Computed values

Crystal, Symmetry, Case, Theory, Remark, Result, measured
PdAu5In2, "Pbam, #55", "Zn_In, doped with 25% zinc", r2SCAN meta-GGA, -, lattice constant a 6.027 Å; lattice constant b 11.59 Å; lattice constant c 4.019 Å; mean distance from the doped site to its 12 nearest neighbours 2.874 Å; change in volume per atom -2.258 %, -
Ni2InGa2, P-3m1, "(0001) surface, 9.7 Å film", DFT (PBEsol), -, work function 4.59 eV, -
Zr8C3N2, "C2/m, #12", "P_C (site 2 of 2), substituted fraction x = 1/6", DFT-LDA, -, density of states within about 0.4 eV of the Fermi level 0.457 states/eV per atom, -
Ba3SiO5, I4/mcm, "Re substituting for Si, 1 in 4", TASK, -, net spin moment of the cell 1.003 μB; largest spin moment on one atom 0.772 μB, -
ordered Hf0.25Ti0.75O2, "Immm, #71", -, r2SCAN meta-GGA, -, volume 10.9 Å³/atom, -
Ag4Sn, "I4/m, #87", "(101) face, 10.6 Å slab", DFT-LDA, -, work function 4.57 eV, -
ScPtZn, "Cmcm, #63", "neutral Sc_Zn, relative to the pure elements, supercell of 36 atoms", DFT (PBEsol), -, formation energy 0.12 eV, -
CaMgCu, "P31m, #157", "neutral V_Cu (next to 6 Ca and 3 Mg), relative to the pure elements, supercell of 27 atoms", PET-OMat-S (machine-learned potential), -, formation energy 0.44 eV, -
Sc6PTe3Se2, "C2/m, #12", "neutral V_Te (site 1 of 2), relative to the pure elements, supercell of 36 atoms", MACE-MPA-0 (machine-learned potential), -, formation energy 3.23 eV, -
Nb2Mo2CN3, "P2/m, #10", "(110) face, 7.6 Å slab", HSEsol, -, density of states within about 0.2 eV of the Fermi level 0.339 states/eV per atom, -
Nb2Sn3S10, C2/m, -, HSE06+D3(BJ), -, calculated smallest direct gap 0.584 eV, -
silicon dioxide, "P1, #1", -, DD-RSH-CAM, -, calculated widest gap near the Fermi level 11.33 eV; calculated gap between filled and empty levels 11.33 eV, "SiO2 (amorphous, fused silica): band gap = 8.9 eV"
K2TlInAu4I8, P222, -, HSE06 hybrid DFT, -, calculated band gap 3.46 eV, -
aluminium sulphide, "C2/m, #12", "(100) face, 14.9 Å slab", DFT-LDA, -, ionization potential 6.25 eV, -
TiRu3RhAl3, "P4mm, #99", -, HSE06 hybrid DFT, -, calculated band gap 0.00 eV, -
PdCuZnAl, "P4mm, #99", "(110) face, 12.9 Å slab", DFT-LDA, doubtful: it includes the strain energy of another functional's geometry, surface energy 1.70 J/m2, -
MnSnF6, "P-1, #2", "Fe_Mn, substituted fraction x = 1/4", r2SCAN+rVV10, doubtful: it relaxed to a cell whose proportions differ from the given one's by over 8%, net spin moment of the cell 1 μB; largest spin moment on one atom 4.416 μB, -
RhPtGe2, Pmn21, "(100) surface, 9.1 Å film", PET-OMat-S (machine-learned potential), -, surface energy 1.28 J/m2, -
BiSAt, "P2_1/m, #11", "Te_At, substituted fraction x = 1/8", r2SCAN+D4, -, net spin moment of the cell 0.996 μB; largest spin moment on one atom 0.234 μB, -
NbMnCoGa, "F-43m, #216", "(110) face, 8.3 Å slab", DFT (PBEsol), -, density of states within about 0.2 eV of the Fermi level 0.763 states/eV per atom; spin polarisation near the Fermi level -27.08 %; largest spin moment on one atom 3.116 μB, -
Ti8MoRh23, "P4/mmm, #123", -, MS0, -, density of states within about 0.4 eV of the Fermi level 0.712 states/eV per atom, -
ZnCd2In3P3Se3, "Cm, #8", -, HSE06 hybrid DFT, -, formation energy -0.54 eV/atom, -
Sr2PdCu4Sb3, "P-4m2, #115", "neutral Sr_i, supercell size: 30 atoms", HSE12, -, density of states within about 0.4 eV of the Fermi level 0.183 states/eV per atom, -
tantalum digermanide, "P6_222, #180", "(11-20) face, 9.1 Å slab", r2SCAN meta-GGA, -, mean distance to the nearest neighbour 2.615 Å; distance between the film's outermost nuclei 7.559 Å; shortest distance between two atoms 2.576 Å, -
V4Rh, "C2/m, #12", "(010) face, 8.3 Å slab", DFT (PBEsol), -, work function 4.63 eV, -
HfTi2Si2, P4/mbm, "(100) surface, 10.3 Å film", r2SCAN+SOC, -, density of states within about 0.2 eV of the Fermi level 0.833 states/eV per atom, -
Ti3Ta2Nb2N7, "Cm, #8", -, r2SCAN meta-GGA, -, lattice constant a 7.561 Å; lattice constant b 2.926 Å; lattice constant c 13.13 Å, -
ordered SrZnIn1.5Ga1.5, "C2, #5", -, DFT (PBEsol), -, bulk modulus 50 GPa, -
ordered Cs0.25K0.75NaSe0.5Te0.5, "I4mm, #107", -, DD-r2SCANH, -, calculated band gap 3.80 eV, -
Ba2LaYSe4, "P2/m, #10", "neutral V_Ba (site 2 of 2), relative to the pure elements, supercell of 32 atoms", r2SCAN meta-GGA, -, formation energy 1.89 eV, -
thortveitite-type Ca2As2O7, C2/m, "(110) surface, 11.1 Å film", DFT (PBEsol), "doubtful: the cells may differ in a second way, such as a distortion that only some of them made, so their differences needn't come from the stated change", electron affinity 2.92 eV, -
Zr6PdBi2, P31m, "neutral Zr vacancy (13-fold site), 27-atom cell, from the pure elements", optB88-vdW, doubtful: it includes the strain energy of another functional's geometry, formation energy 1.90 eV, -